We ran AM05 on AgSc (space group P4/nmm) and found that its calculated E_gap is 0.0 eV.